crystal, symmetry, system, functional, result
Mo6NiS8, "R-3, #148", -, GGA-PBEsol, volume 17.0 Å³ per atom
ordered Ge0.25Si0.75, "C2, #5", "(001) in-plane biaxial strain of -4.5%, no out-of-plane cell relaxation", GGA-PBEsol, theoretical electronic band gap 0.00 eV